Relaxed structures from a DFT study of interstitial H in amorphous In-W-Zn oxide (In:W:Zn = 3:1:2)

They can include metastable forms and reference structures, such as a clean host or a free molecule. Learned potentials proposed many of the starting structures, and made any amorphous part.

A periodic cell (HIn30O95W10Zn20, charge +1), relaxed in HSE06:
156
Lattice="12.5461 0 0 0 12.5461 0 0 0 12.5461" pbc="T T T"
O 6.629 3.577 0.226
O 11.293 1.516 0.273
O 4.319 0.612 0.372
O 9.601 8.526 0.532
O 7.518 10.794 0.587
O 1.572 1.958 0.74
O 11.434 10.686 0.667
W 5.41 1.965 0.777
Zn 6.412 5.401 0.847
In 1.831 8.743 0.826
O 12.357 4.399 0.899
H 3.913 5.702 0.962
O 1.604 11.013 1.021
O 7.173 8.144 1.088
O 4.908 10.431 1.149
O 1.112 6.74 1.255
O 4.658 6.057 1.498
O 9.46 12.534 1.483
O 9.461 2.704 1.643
O 4.387 3.189 1.588
In 4.988 8.281 1.609
W 10.476 1.243 2.099
O 12.536 8.932 2.121
O 12.155 0.143 2.203
In 8.909 7.441 2.179
In 6.252 11.72 2.198
Zn 9.466 4.489 2.25
O 7.796 5.639 2.253
O 6.079 1.316 2.381
W 1.262 2.363 2.436
W 12.316 10.819 2.421
In 3.113 10.986 2.421
O 3.099 8.842 2.577
O 10.508 6.194 2.727
O 2.056 3.897 2.76
Zn 4.169 4.638 2.846
Zn 12.325 7.107 2.831
O 12.112 2.635 3.035
O 2.092 1.171 3.425
O 4.511 11.916 3.428
O 5.643 7.777 3.52
O 1.222 10.893 3.615
O 11.101 10.782 3.674
O 8.836 8.632 3.849
O 10.19 1.114 3.9
O 7.096 11.042 3.949
O 5.687 4.141 4.152
O 9.115 4.103 4.2
O 3.361 5.818 4.154
Zn 5.747 2.109 4.337
Zn 6.552 9.231 4.343
Zn 1.649 4.974 4.46
In 7.404 5.258 4.455
O 0.067 6.102 4.497
In 3.707 7.884 4.527
O 7.45 1.496 4.939
In 10.594 5.623 4.859
Zn 12.233 2.651 5.165
O 1.865 8.367 5.362
O 4.76 9.566 5.439
In 4.677 11.662 5.435
O 4.337 1.273 5.489
In 9.16 2.46 5.511
O 1.556 3.233 5.51
Zn 4.686 5.189 5.497
O 8.774 6.508 5.49
In 11.106 12.01 5.535
In 7.918 12.121 5.535
O 0.081 0.851 5.62
In 2.162 1.114 5.636
O 10.897 7.912 5.596
W 9.245 8.63 5.623
In 1.347 10.23 5.816
O 9.364 10.427 5.825
O 10.961 3.813 6.025
O 7.39 8.593 6.1
Zn 0.727 7.12 6.223
O 2.745 11.678 6.274
O 4.584 6.934 6.41
O 9.592 0.565 6.48
O 1.861 5.498 6.54
O 12.079 10.564 6.595
O 7.077 4.844 6.703
O 4.043 3.911 6.786
O 6.269 11.77 6.762
In 5.572 8.775 7.22
W 2.297 3.965 7.341
Zn 4.584 1.79 7.371
Zn 7.923 6.63 7.499
O 2.492 2.046 7.629
O 6.384 2.401 7.565
O 8.954 2.909 7.72
O 9.405 8.117 7.694
In 10.845 3.782 8.14
O 0.516 3.647 8.187
O 0.442 7.108 8.152
W 7.212 3.777 8.279
In 4.451 6.095 8.298
O 4.727 10.315 8.341
Zn 11.127 7.452 8.384
O 1.538 9.812 8.396
O 1.074 12.376 8.403
O 6.279 7.298 8.483
In 2.912 11.403 8.561
O 4.576 0.317 8.731
In 9.526 0.827 8.716
O 7.244 10.102 8.724
In 12.217 10.867 8.749
O 10.212 11.418 8.712
O 7.516 0.242 8.786
W 6.205 11.597 8.752
O 8.381 5.333 8.927
O 5.636 4.565 8.99
O 2.764 4.708 8.966
In 0.721 1.672 9.078
O 11.191 2.001 9.185
O 11.085 5.552 9.183
In 9.241 9.652 9.178
Zn 0.591 5.345 9.378
O 3.534 7.486 9.521
In 1.528 8.224 9.642
O 11.209 8.961 9.762
O 7.469 3.109 10.029
Zn 6.641 7.255 10.346
In 9.558 5.824 10.605
O 5.92 11.648 10.613
Zn 4.147 0.696 10.706
O 2.018 1.342 10.707
O 12.271 11.813 10.746
O 1.367 6.481 10.846
O 3.226 11.334 10.78
Zn 5.765 4.003 10.893
O 8.518 7.644 10.866
O 9.145 0.726 10.983
O 0.534 4.052 11.094
O 9.123 10.331 11.233
O 6.417 9.071 11.314
O 4.494 2.596 11.385
In 3.619 6.543 11.355
O 5.67 5.956 11.462
O 0.882 9.085 11.546
Zn 7.582 12.166 11.513
In 2.46 3.123 11.717
O 9.766 4.12 11.738
Zn 4.649 10.273 11.702
In 1.498 11.978 11.71
In 8.386 2.587 11.899
In 11.368 8.919 11.906
In 10.651 12.208 11.934
Zn 11.497 3.2 11.961
O 11.553 6.597 11.975
W 7.936 9.237 12.288
W 0.516 5.676 12.443
O 3.714 8.346 12.407
O 6.929 1.166 12.461
O 2.625 5.052 12.48

A periodic cell (HIn30O95W10Zn20, charge +1), relaxed in r2SCAN:
156
Lattice="12.5461 0 0 0 12.5461 0 0 0 12.5461" pbc="T T T"
O 6.914 1.145 0.024
O 6.583 3.581 0.294
O 4.336 0.622 0.414
O 11.362 1.508 0.405
O 9.658 8.54 0.524
O 7.546 10.886 0.544
O 1.636 1.508 0.695
W 5.377 2.024 0.837
Zn 6.582 5.485 0.769
In 1.869 8.696 0.838
O 11.519 10.673 0.756
O 11.758 4.588 1.114
O 0.995 6.638 1.105
O 7.257 8.264 1.139
O 1.642 10.96 1.069
O 4.834 6.233 1.223
O 4.966 10.449 1.197
O 4.182 3.257 1.46
O 9.554 12.443 1.46
O 9.348 2.655 1.675
In 5.086 8.303 1.65
H 12.314 4.209 1.812
Zn 9.7 4.546 2.123
O 7.946 5.646 2.146
W 10.394 1.253 2.194
In 8.965 7.504 2.194
O 0.101 8.88 2.218
In 6.266 11.809 2.192
O 12.281 0.189 2.335
W 1.044 1.848 2.378
O 6.006 1.447 2.472
Zn 4.243 4.892 2.49
W 12.382 10.742 2.481
In 3.15 10.939 2.482
O 1.615 3.536 2.555
O 3.153 8.78 2.59
O 10.531 6.314 2.808
Zn 12.364 7.027 2.77
O 11.906 2.523 3.031
O 4.533 11.964 3.434
O 2.114 0.978 3.463
O 5.726 7.701 3.591
O 11.13 10.771 3.707
O 1.276 10.86 3.694
O 3.317 5.742 3.947
O 8.837 8.696 3.867
O 7.11 11.079 3.946
O 10.036 0.965 3.957
O 5.686 4.209 4.009
O 9.172 4.113 4.122
Zn 1.657 4.771 4.207
In 7.435 5.284 4.308
Zn 6.591 9.248 4.313
Zn 5.706 2.205 4.384
O 0.113 5.971 4.397
In 3.706 7.832 4.5
In 10.599 5.632 4.868
O 7.408 1.554 4.98
Zn 12.208 2.646 5.122
O 1.864 8.336 5.307
O 1.557 3.155 5.429
Zn 4.669 5.198 5.359
O 4.753 9.564 5.388
In 4.707 11.675 5.439
O 4.336 1.275 5.503
In 9.137 2.512 5.533
O 8.743 6.521 5.48
In 7.94 12.169 5.537
O 0.047 0.843 5.61
O 10.927 7.866 5.567
W 9.27 8.648 5.644
In 11.101 11.964 5.617
In 2.139 1.038 5.672
O 9.401 10.455 5.855
O 10.959 3.799 6.02
In 1.395 10.149 5.986
Zn 0.717 7.035 6.054
O 7.409 8.649 6.101
O 2.784 11.651 6.337
O 1.855 5.448 6.363
O 4.513 6.885 6.386
O 9.591 0.594 6.535
O 4.08 3.889 6.662
O 7.109 4.784 6.66
O 12.09 10.517 6.688
O 6.301 11.718 6.782
W 2.343 3.94 7.194
In 5.56 8.776 7.162
Zn 4.592 1.757 7.384
Zn 7.929 6.593 7.434
O 2.509 2.036 7.607
O 6.386 2.35 7.563
O 9.436 8.113 7.672
O 8.956 2.911 7.756
O 0.535 7.202 8.012
O 0.518 3.663 8.15
In 10.852 3.77 8.146
W 7.186 3.768 8.255
Zn 11.207 7.516 8.278
In 4.413 6.122 8.351
O 6.268 7.292 8.414
O 1.623 9.808 8.418
O 4.733 10.275 8.379
O 1.068 12.397 8.424
In 2.932 11.449 8.636
O 4.597 0.313 8.741
O 7.518 0.237 8.831
In 9.53 0.84 8.76
O 2.717 4.772 8.813
O 7.281 10.072 8.783
In 12.242 10.876 8.845
O 10.22 11.422 8.777
W 6.228 11.555 8.773
O 5.589 4.532 8.941
O 8.336 5.369 8.938
Zn 0.644 5.468 8.977
In 0.744 1.721 9.091
O 11.112 5.605 9.075
O 11.204 2.018 9.246
In 9.281 9.605 9.227
In 1.665 8.223 9.689
O 11.31 8.975 9.71
O 3.567 7.317 9.822
O 7.439 3.087 10.034
Zn 6.76 7.332 10.243
In 9.594 5.887 10.551
O 5.903 11.645 10.649
Zn 4.227 0.707 10.715
O 2.081 1.456 10.676
O 1.077 6.393 10.657
O 8.635 7.821 10.721
O 3.214 11.41 10.849
Zn 5.801 4.002 10.861
O 12.331 11.81 10.86
O 9.145 0.763 11.032
O 6.472 9.082 11.323
O 9.3 10.37 11.308
O 4.569 2.576 11.373
O 5.996 5.934 11.37
O 0.394 3.926 11.482
Zn 7.558 12.231 11.507
O 0.883 8.935 11.57
Zn 4.622 10.291 11.748
O 9.639 4.185 11.768
In 3.96 6.474 11.762
In 8.308 2.601 11.923
In 2.557 3.05 11.934
O 11.374 6.537 11.878
In 11.364 8.962 11.867
In 1.546 12.19 11.866
In 10.651 12.202 11.997
Zn 11.254 3.205 12.158
W 0.423 5.668 12.189
O 2.505 5.054 12.309
W 7.992 9.309 12.293
O 3.753 8.475 12.401

A periodic cell (HIn30O95W10Zn20, charge +1), relaxed in HSE06:
156
Lattice="12.5461 0 0 0 12.5461 0 0 0 12.5461" pbc="T T T"
O 6.609 3.585 0.284
O 4.356 0.646 0.411
O 11.382 1.533 0.396
O 9.655 8.523 0.527
O 7.559 10.876 0.559
O 1.654 1.526 0.68
O 11.519 10.69 0.74
W 5.403 2.032 0.833
Zn 6.546 5.478 0.785
In 1.859 8.72 0.826
O 1.653 10.968 1.033
O 11.925 4.621 1.092
O 1.025 6.678 1.055
O 7.256 8.265 1.139
O 4.812 6.252 1.232
O 4.973 10.454 1.2
O 4.269 3.259 1.52
O 9.571 12.47 1.472
O 9.396 2.671 1.646
In 5.067 8.313 1.651
H 12.486 4.239 1.78
W 10.427 1.265 2.19
Zn 9.537 4.513 2.205
O 7.869 5.67 2.216
In 8.946 7.49 2.193
O 0.061 8.886 2.198
In 6.263 11.787 2.221
O 12.275 0.206 2.311
O 6.04 1.402 2.444
W 1.06 1.845 2.36
Zn 4.244 4.916 2.519
W 12.387 10.741 2.482
In 3.147 10.945 2.458
O 1.639 3.517 2.553
O 3.136 8.799 2.578
Zn 12.325 6.988 2.694
O 10.486 6.247 2.773
O 11.941 2.525 3.014
O 2.105 0.973 3.45
O 4.536 11.905 3.459
O 5.673 7.746 3.588
O 1.272 10.877 3.612
O 11.149 10.806 3.713
O 10.037 1.055 3.936
O 8.86 8.657 3.877
O 7.137 11.057 3.943
O 3.289 5.769 3.958
O 5.673 4.219 4.056
O 9.115 4.101 4.169
Zn 1.636 4.767 4.208
Zn 6.575 9.248 4.344
Zn 5.708 2.19 4.376
In 7.408 5.279 4.389
O 0.082 5.977 4.36
In 3.688 7.86 4.498
In 10.588 5.608 4.847
O 7.401 1.524 4.992
Zn 12.198 2.6 5.109
O 1.866 8.363 5.33
O 1.542 3.132 5.418
Zn 4.609 5.211 5.372
O 4.744 9.56 5.429
O 4.318 1.25 5.498
In 9.126 2.478 5.534
O 8.758 6.51 5.488
In 4.682 11.661 5.466
In 7.936 12.143 5.532
O 0.046 0.802 5.615
O 10.917 7.848 5.596
W 9.269 8.619 5.646
In 2.13 1.022 5.658
In 11.129 11.906 5.662
O 9.413 10.416 5.847
O 10.953 3.778 5.992
Zn 0.699 7.034 6.012
O 7.41 8.625 6.106
In 1.443 10.078 6.225
O 1.798 5.418 6.351
O 4.488 6.893 6.413
O 2.772 11.649 6.365
O 9.594 0.549 6.508
O 4.039 3.861 6.64
O 7.106 4.814 6.68
O 12.101 10.485 6.758
O 6.299 11.717 6.777
W 2.316 3.927 7.177
In 5.558 8.771 7.177
Zn 4.582 1.76 7.37
Zn 7.932 6.611 7.468
O 2.475 2.029 7.593
O 6.374 2.388 7.555
O 8.943 2.917 7.729
O 9.425 8.122 7.684
O 0.537 7.232 7.994
O 0.514 3.657 8.14
In 10.849 3.758 8.109
W 7.183 3.781 8.252
Zn 11.211 7.538 8.273
In 4.411 6.125 8.367
O 6.257 7.308 8.433
O 4.746 10.296 8.377
O 1.669 9.814 8.46
O 1.075 12.368 8.463
O 4.611 0.329 8.749
In 9.529 0.815 8.74
In 2.955 11.483 8.683
O 7.517 0.244 8.809
O 2.716 4.773 8.766
O 7.293 10.099 8.786
O 10.214 11.41 8.782
W 6.238 11.562 8.765
O 5.591 4.541 8.936
Zn 0.621 5.479 8.943
In 12.23 10.883 8.902
O 8.326 5.363 8.952
O 11.091 5.597 9.024
In 0.736 1.71 9.059
O 11.203 1.984 9.143
In 9.28 9.6 9.242
In 1.67 8.205 9.695
O 11.304 8.991 9.729
O 3.565 7.31 9.832
O 7.436 3.092 10.014
Zn 6.768 7.317 10.264
In 9.613 5.88 10.533
O 1.096 6.383 10.62
O 5.921 11.654 10.633
Zn 4.28 0.714 10.741
O 2.053 1.465 10.651
O 8.644 7.796 10.728
Zn 5.805 4.004 10.859
O 3.226 11.439 10.864
O 12.335 11.824 10.876
O 9.167 0.76 11.026
O 6.502 9.088 11.328
O 9.291 10.356 11.315
O 4.55 2.602 11.398
O 0.393 3.955 11.419
O 5.962 5.935 11.379
Zn 7.577 12.228 11.521
O 0.872 8.92 11.559
O 9.648 4.185 11.741
In 3.949 6.487 11.775
Zn 4.626 10.299 11.757
In 8.324 2.607 11.882
In 2.525 3.058 11.871
O 11.401 6.516 11.852
In 11.363 8.991 11.885
In 1.552 12.216 11.857
In 10.672 12.235 12.017
Zn 11.275 3.261 12.219
W 0.448 5.68 12.161
O 2.511 5.045 12.289
W 7.999 9.309 12.306
O 3.748 8.484 12.404
O 6.917 1.179 12.52

A periodic cell (HIn30O95W10Zn20, charge +1), relaxed in r2SCAN:
156
Lattice="12.5461 0 0 0 12.5461 0 0 0 12.5461" pbc="T T T"
O 2.569 4.966 0.055
O 11.262 1.547 0.252
O 6.681 3.606 0.265
O 9.61 8.493 0.535
O 4.247 0.768 0.574
O 1.527 1.689 0.591
O 7.526 10.879 0.556
O 11.459 10.693 0.716
O 12.307 4.354 0.806
In 1.826 8.796 0.82
W 5.48 2.02 0.86
Zn 6.367 5.451 0.875
O 1.609 11.037 1.047
O 4.665 6.328 1.154
O 1.062 6.747 1.229
O 7.211 8.271 1.17
O 4.928 10.503 1.18
O 9.481 12.493 1.486
O 9.361 2.698 1.561
In 5.01 8.351 1.617
O 4.644 3.454 1.889
Zn 3.356 5.099 1.944
W 10.44 1.273 2.092
O 12.213 0.242 2.213
Zn 9.382 4.46 2.237
In 8.909 7.426 2.194
O 12.538 8.941 2.202
In 6.296 11.732 2.248
W 1.111 2.084 2.321
O 7.754 5.651 2.272
O 6.14 1.369 2.45
W 12.336 10.827 2.48
In 3.118 11.041 2.466
O 1.918 3.651 2.554
O 3.102 8.869 2.578
O 10.49 6.145 2.693
H 5.141 3.729 2.765
Zn 12.298 7.09 2.809
O 12.036 2.632 3.007
O 2.059 1.025 3.368
O 4.56 11.931 3.48
O 5.64 7.728 3.553
O 1.228 10.933 3.629
O 11.091 10.881 3.725
O 3.199 5.788 3.806
O 10.097 1.214 3.867
O 8.943 8.614 3.877
O 7.148 10.972 3.968
O 5.703 4.024 4.116
O 9.051 4.077 4.184
Zn 1.573 4.822 4.29
Zn 6.538 9.191 4.343
O 0.04 6.01 4.413
Zn 5.746 2.067 4.481
In 7.333 5.255 4.476
In 3.649 7.831 4.474
In 10.56 5.559 4.827
O 7.44 1.398 4.989
Zn 12.171 2.584 5.118
Zn 4.46 5.095 5.163
O 1.811 8.302 5.339
O 1.519 3.144 5.39
O 4.704 9.517 5.448
O 4.308 1.223 5.519
In 9.136 2.426 5.52
O 8.746 6.485 5.511
In 4.679 11.622 5.489
O 0.043 0.797 5.626
In 2.127 1.02 5.599
O 10.945 7.795 5.649
In 7.967 12.037 5.584
W 9.281 8.57 5.663
In 11.167 11.856 5.706
O 9.427 10.377 5.902
O 10.924 3.758 6.008
Zn 0.634 7.03 6.141
O 7.404 8.616 6.09
In 1.461 10.047 6.23
O 4.529 6.788 6.287
O 1.817 5.448 6.363
O 2.76 11.643 6.36
O 9.636 0.516 6.501
O 4.011 3.896 6.652
O 7.128 4.756 6.701
O 12.094 10.385 6.776
O 6.292 11.663 6.794
W 2.256 3.929 7.208
In 5.548 8.729 7.19
Zn 4.536 1.783 7.39
O 6.363 2.319 7.525
Zn 7.957 6.552 7.497
O 2.466 2.005 7.561
O 8.946 2.825 7.749
O 9.425 8.06 7.715
O 0.465 3.622 8.067
In 10.801 3.791 8.147
O 0.548 7.109 8.129
In 4.422 6.016 8.241
W 7.178 3.703 8.272
Zn 11.22 7.474 8.331
O 6.273 7.232 8.4
O 4.71 10.282 8.387
O 1.026 12.334 8.385
O 1.669 9.782 8.481
In 9.523 0.822 8.75
In 2.924 11.488 8.694
O 7.516 0.198 8.807
O 4.597 0.342 8.77
O 2.699 4.679 8.846
O 7.251 10.038 8.803
O 10.211 11.405 8.802
W 6.21 11.533 8.789
O 8.372 5.277 8.943
In 12.23 10.817 8.923
In 0.683 1.67 8.998
O 5.584 4.468 8.961
O 11.116 5.588 9.127
In 9.256 9.579 9.234
O 11.171 2.039 9.287
Zn 0.631 5.325 9.308
O 3.642 7.314 9.681
In 1.675 8.141 9.713
O 11.266 8.958 9.749
O 7.426 3.023 10.042
Zn 6.682 7.314 10.26
O 2.093 1.43 10.549
In 9.587 5.886 10.572
Zn 4.189 0.799 10.721
O 8.582 7.774 10.739
O 5.895 11.642 10.662
O 12.329 11.897 10.826
Zn 5.822 4.015 10.902
O 1.379 6.387 10.864
O 3.218 11.505 10.89
O 9.102 0.736 11.025
O 0.498 4.04 11.005
O 6.444 9.064 11.335
O 9.242 10.35 11.308
O 5.899 5.936 11.383
O 4.498 2.673 11.521
O 0.857 9.014 11.54
Zn 7.558 12.189 11.513
In 2.387 3.142 11.65
O 9.78 4.148 11.664
In 3.847 6.53 11.654
Zn 4.591 10.316 11.736
Zn 11.468 3.16 11.815
In 8.414 2.617 11.92
O 11.461 6.602 11.929
In 11.354 8.935 11.919
In 1.514 12.264 11.873
In 10.627 12.182 11.957
O 3.687 8.545 12.326
W 7.96 9.28 12.31
W 0.438 5.69 12.396
O 6.856 1.173 12.487

A periodic cell (HIn30O95W10Zn20, charge +1), relaxed in HSE06:
156
Lattice="12.5461 0 0 0 12.5461 0 0 0 12.5461" pbc="T T T"
O 2.563 4.998 0.045
O 11.291 1.545 0.262
O 6.692 3.593 0.257
O 4.267 0.78 0.542
O 9.606 8.503 0.537
O 1.549 1.68 0.61
O 7.525 10.867 0.577
O 11.459 10.701 0.707
W 5.501 2.008 0.835
O 12.297 4.402 0.818
In 1.82 8.804 0.817
Zn 6.369 5.435 0.881
O 1.62 11.037 1.028
O 4.677 6.334 1.156
O 1.049 6.769 1.205
O 7.214 8.268 1.173
O 4.927 10.497 1.194
O 9.394 2.7 1.537
O 9.498 12.511 1.493
In 5 8.352 1.623
O 4.663 3.448 1.875
Zn 3.365 5.106 1.947
W 10.456 1.282 2.089
O 12.22 0.246 2.207
Zn 9.366 4.457 2.236
In 8.906 7.432 2.195
O 12.529 8.956 2.192
W 1.125 2.068 2.331
O 7.755 5.66 2.287
In 6.28 11.714 2.27
O 6.154 1.338 2.396
W 12.338 10.831 2.471
In 3.115 11.019 2.461
O 1.926 3.629 2.55
O 3.087 8.867 2.572
H 5.146 3.699 2.735
O 10.477 6.154 2.695
Zn 12.282 7.09 2.791
O 12.056 2.624 2.994
O 2.056 1.028 3.391
O 4.545 11.898 3.491
O 5.601 7.763 3.55
O 1.226 10.942 3.581
O 11.111 10.891 3.721
O 3.186 5.802 3.808
O 10.109 1.246 3.851
O 8.926 8.601 3.883
O 7.145 10.971 3.974
O 5.721 4.045 4.141
O 9.062 4.063 4.185
Zn 1.564 4.819 4.289
O 0.025 6.017 4.409
Zn 6.541 9.185 4.366
In 7.365 5.234 4.487
In 3.641 7.847 4.48
Zn 5.748 2.106 4.555
In 10.564 5.539 4.809
O 7.445 1.396 4.983
Zn 12.17 2.547 5.111
Zn 4.461 5.124 5.159
O 1.507 3.131 5.394
O 1.828 8.328 5.37
O 4.301 1.203 5.532
In 9.137 2.412 5.516
O 8.779 6.474 5.496
O 4.707 9.517 5.471
In 4.666 11.613 5.499
O 0.047 0.765 5.637
In 2.124 1.01 5.616
In 7.953 12.033 5.58
O 10.94 7.829 5.65
W 9.282 8.561 5.658
In 11.17 11.831 5.716
O 9.42 10.36 5.886
O 10.925 3.738 5.99
Zn 0.642 7.036 6.129
O 7.407 8.577 6.099
O 4.511 6.795 6.308
In 1.476 10.029 6.323
O 1.793 5.433 6.355
O 2.755 11.635 6.373
O 9.629 0.494 6.478
O 3.988 3.872 6.605
O 7.148 4.778 6.702
O 12.109 10.401 6.81
O 6.285 11.677 6.792
W 2.265 3.928 7.185
In 5.556 8.737 7.194
Zn 4.534 1.761 7.403
O 6.354 2.359 7.513
Zn 7.946 6.578 7.502
O 2.459 2.008 7.563
O 8.939 2.84 7.736
O 9.421 8.069 7.715
O 0.481 3.622 8.078
In 10.822 3.758 8.114
O 0.536 7.122 8.125
W 7.178 3.727 8.261
In 4.416 6.044 8.26
Zn 11.213 7.48 8.341
O 6.251 7.256 8.415
O 4.724 10.291 8.385
O 1.057 12.32 8.438
O 1.681 9.779 8.522
In 9.522 0.803 8.727
In 2.944 11.477 8.724
O 7.514 0.199 8.802
O 4.604 0.34 8.793
O 2.714 4.687 8.798
O 7.267 10.055 8.78
O 10.211 11.398 8.802
W 6.221 11.531 8.792
O 5.583 4.484 8.934
In 12.227 10.832 8.947
In 0.706 1.669 8.986
O 8.329 5.299 8.957
O 11.088 5.561 9.09
O 11.187 1.989 9.185
In 9.258 9.581 9.241
Zn 0.609 5.31 9.288
O 3.61 7.295 9.711
In 1.656 8.122 9.721
O 11.258 8.973 9.766
O 7.419 3.04 10.018
Zn 6.712 7.287 10.269
In 9.587 5.872 10.549
O 2.077 1.455 10.569
O 5.923 11.603 10.646
Zn 4.159 0.839 10.716
O 8.601 7.755 10.748
O 1.329 6.365 10.831
O 12.334 11.885 10.846
Zn 5.814 4.014 10.883
O 3.222 11.526 10.901
O 9.127 0.741 11.023
O 0.492 4.039 11.041
O 6.468 9.049 11.345
O 9.203 10.358 11.303
O 5.886 5.925 11.381
O 4.475 2.705 11.53
O 0.846 8.979 11.548
Zn 7.587 12.17 11.51
O 9.765 4.141 11.636
In 2.371 3.155 11.683
In 3.865 6.542 11.674
Zn 4.586 10.33 11.753
In 8.406 2.616 11.878
Zn 11.457 3.196 11.888
O 11.455 6.603 11.924
In 11.35 8.937 11.928
In 1.515 12.273 11.871
In 10.644 12.201 11.968
O 3.685 8.546 12.341
W 7.958 9.283 12.324
O 6.84 1.187 12.412
W 0.432 5.707 12.381

A periodic cell (HIn30O95W10Zn20, charge -1), relaxed in r2SCAN:
156
Lattice="12.5461 0 0 0 12.5461 0 0 0 12.5461" pbc="T T T"
O 6.812 1.184 0.016
W 0.344 5.616 0.049
O 6.377 3.646 0.109
O 11.167 1.572 0.252
O 2.194 4.832 0.325
O 9.661 8.589 0.539
O 11.602 10.764 0.549
O 7.526 10.916 0.51
O 4.223 0.579 0.558
O 1.464 1.88 0.743
In 1.841 8.677 0.748
W 5.243 2.017 0.848
Zn 6.536 5.411 0.958
O 1.64 10.973 1.017
O 11.804 4.675 1.06
O 4.793 6.215 1.077
O 7.29 8.288 1.116
O 4.957 10.421 1.095
O 1.027 6.759 1.346
O 9.545 12.465 1.41
In 5.047 8.259 1.487
O 4.19 3.261 1.581
O 9.202 2.692 1.683
Zn 3.461 5.046 2.009
W 10.365 1.336 2.084
Zn 9.84 4.538 2.133
O 0.014 8.969 2.081
In 6.255 11.829 2.124
O 12.252 0.211 2.211
O 7.98 5.61 2.247
In 8.968 7.477 2.195
O 6.035 1.462 2.445
W 1.016 2.097 2.433
W 12.372 10.863 2.373
In 3.174 10.968 2.351
O 3.128 8.803 2.489
O 11.808 2.59 2.78
O 1.681 3.697 2.808
O 10.601 6.351 2.824
Zn 12.402 7.225 2.965
O 2.052 1.015 3.413
O 5.699 7.805 3.447
O 4.518 11.977 3.353
O 11.109 10.796 3.593
O 1.264 10.879 3.6
O 8.777 8.725 3.826
O 10.07 0.957 3.871
O 3.266 5.768 3.873
O 7.053 11.155 3.945
O 9.317 4.118 4.15
O 5.801 4.153 4.223
Zn 6.596 9.28 4.236
Zn 5.797 2.202 4.336
In 7.513 5.21 4.413
In 3.749 7.843 4.402
Zn 1.626 4.857 4.451
O 0.154 6.122 4.578
In 10.656 5.7 4.915
O 7.48 1.597 5.041
Zn 4.54 5.106 5.271
O 1.913 8.319 5.314
O 4.749 9.573 5.339
In 4.758 11.667 5.345
O 4.41 1.285 5.441
In 11.128 12.097 5.407
O 0.075 0.988 5.537
In 2.205 1.11 5.548
In 9.266 2.514 5.522
O 8.771 6.55 5.485
O 10.905 7.985 5.466
In 7.967 12.201 5.548
O 1.685 3.225 5.575
W 9.254 8.712 5.602
In 1.393 10.201 5.749
O 9.403 10.518 5.795
Zn 12.35 2.772 6.069
O 7.401 8.711 6.068
O 4.629 6.891 6.248
O 2.793 11.68 6.206
O 10.909 4.013 6.256
Zn 0.882 7.07 6.297
O 9.683 0.629 6.51
O 12.102 10.617 6.472
O 1.785 5.398 6.715
O 7.205 4.803 6.816
O 6.294 11.754 6.754
O 4.08 4.228 7.04
In 5.554 8.726 7.106
Zn 4.638 1.653 7.336
W 2.283 3.85 7.5
Zn 8.082 6.554 7.472
O 2.702 2.008 7.557
O 9.491 8.145 7.64
O 6.278 2.435 7.707
O 8.948 2.806 7.739
O 0.365 3.253 8.004
In 4.604 6.034 8.196
O 0.528 7.167 8.206
O 1.02 12.452 8.239
O 1.559 9.837 8.341
O 4.718 10.256 8.282
W 7.247 3.732 8.383
In 10.604 4.005 8.375
O 6.406 7.278 8.392
Zn 11.202 7.5 8.423
In 2.887 11.45 8.457
In 12.191 10.887 8.613
O 4.55 0.256 8.735
O 10.174 11.504 8.694
O 7.45 0.23 8.8
In 9.436 0.918 8.805
O 7.264 10.058 8.752
W 6.181 11.523 8.752
O 8.716 5.263 8.897
In 9.285 9.674 9.198
In 0.429 1.517 9.298
O 2.361 4.374 9.255
O 5.842 4.693 9.257
O 11.244 5.694 9.382
O 3.588 7.353 9.403
Zn 0.667 5.482 9.55
O 10.999 2.251 9.615
In 1.708 8.255 9.661
O 11.33 9.099 9.665
O 7.656 3.045 10.034
Zn 6.875 7.448 10.206
O 8.785 8.039 10.634
O 5.865 11.572 10.622
O 12.192 12.106 10.583
Zn 3.961 0.663 10.688
O 1.931 1.301 10.706
O 3.182 11.321 10.717
In 9.573 5.982 10.796
O 9.017 0.781 11.013
Zn 5.125 4.211 11.051
H 7.193 5.171 11.071
O 1.45 6.586 11.062
O 0.335 4.106 11.246
O 6.49 9.039 11.325
O 9.308 10.458 11.311
O 4.346 2.459 11.41
In 3.685 6.347 11.444
O 7.378 5.999 11.537
O 0.935 9.329 11.454
Zn 7.45 12.281 11.49
Zn 11.244 3.048 11.585
In 1.347 11.652 11.626
In 2.299 3.092 11.716
Zn 4.605 10.216 11.652
In 11.381 8.963 11.829
O 9.68 4.177 11.856
O 11.496 6.755 11.937
In 10.556 12.235 11.923
In 8.241 2.661 12.026
O 3.68 8.406 12.218
W 8.031 9.341 12.283
